First-principles data

DFT (r2SCAN) predicts that a Ga atom (bonded to 4 O; 3.31 Å from the defect) at interstitial H (charge -1; as H on metal; nearest metals In at 1.8 Å, In at 1.9 Å, Ga at 2.6 Å, Ga at 3.0 Å and Ga at 3.1 Å) in amorphous indium gallium oxide with an atomic In:Ga ratio of 1:2 (remark: not checked against measurements; a learned potential made the glass; usually not the lowest form at this charge; includes a lasting rearrangement of the glass; without the cell's charged background, about 0.2 eV higher per unit of positive charge; with the core hole its sign may differ) has a ΔE_B(Ga 1s, initial state) with respect to the pristine-film Ga average of 0.29 eV and an initial-state Ga 1s core-level shift (CLS) from the same atom's binding energy in the pristine structure of -0.24 eV.
r2SCAN+rVV10 predicts that the reaction Ge-Se + HF → Ge-F + H-Se of one molecule with one Ge-Se bond in a-GeSe2 (at one 2.44 Å bond picked for a low transition state, with the attacked Ge bonded to 2 Se, and the leaving Se to 2 Ge at an angle of 94° to the bond) (remark: a learned potential made the glass; the attacked bond doesn't fully break) has a zero-point energy correction to the transition-state energy relative to the free gas and the empty glass of -0.07 eV and a zero-point energy correction to the reaction energy (relative to the free gas and the empty glass) of -0.01 eV.
RPBE//r2SCAN+rVV10 predicts that the ligand transfer F* + AlCl(CH3)2 → CH3* + AlFCl(CH3), which hands CH3 to a top Al atom (originally bonded to 3 O and 3 F; already with 1 CH3 in place of as many F) on fluorinated α-Al2O3(0001), θ(F) = 15.3 nm⁻² (1.37 nm² cell) (remark: not checked against measurements; a surface atom is also pulled from its site; other bonds change too) has a reaction energy from the separated reactants to the adsorbed products, before desorption of 0.41 eV.
harmonic transition-state theory on r2SCAN+rVV10//rev-vdW-DF2 predicts that splitting of (CH3)2NNH2* into N(CH3)2* and NH2* on the (111) face of rhodium with preadsorbed fluorine at 9.9 × 10¹⁴ cm⁻² (1.01 nm² cell) (remark: the same calculation in rev-vdW-DF2 missed its lab check on clean surfaces' barriers; the barrier may be too high, as the path starts above the reactants' lowest state; the slab's lower magnetic state isn't used; may be too fast, as any rise to the separated fragments isn't counted) has a log10 of the forward rate constant in s⁻¹ at 200 °C of -1.5, a log10 of the forward rate constant in s⁻¹ at 300 °C of 0.9 and a log10 of the forward rate constant in s⁻¹ at 400 °C of 2.6.